DFT results

Task: estimate the LAK ΔSCF on r2SCAN geometries result for an O atom (neighbours Ga at 1.94 Å (which has 4 O), Zn at 1.98 Å (5 O), In at 2.16 Å (6 O), In at 2.17 Å (6 O); 2.43 Å from the defect) at interstitial H (charge -1; as H on metal; nearest metals Ga at 1.6 Å, Zn at 1.8 Å, Ga at 2.9 Å, In at 3.0 Å and Ga at 3.2 Å) in am-InGaZnO<sub>4</sub> (remark: not checked against measurements; a learned potential made the glass; usually not the lowest form at this charge; without the cell's charged background, about 0.2 eV higher per unit of positive charge).
Answer: O 1s XPS binding energy shift vs. the mean over O atoms in the defect-free film -0.13 eV

Q: What does transition-state theory on HSE06-D3(BJ)//r2SCAN+rVV10 give for the reaction (O)2AlMe* + H2O → (O)2Al(OH)* + CH4 (co-reactant's ligand exchange; following O-H* + AlMe3 → O-AlMe2* + CH4 and then O-H* + O-AlMe2* → (O)2AlMe* + CH4; the grafted Al is bonded to one Al, two O and one OH of the surface) on hydroxylated α-Al2O3(0001), with 15.3 bridging OH per nm² (1.37 nm² cell) (remark: r2SCAN+rVV10 missed its lab check on barriers; a higher saddle may lie on the way)?
A: The log10 of the surface reaction rate constant in s⁻¹, starting from the adsorbed state, at 300 °C is 1.6 and the log10 of the surface reaction rate constant in s⁻¹, starting from the adsorbed state, at 400 °C is 3.1.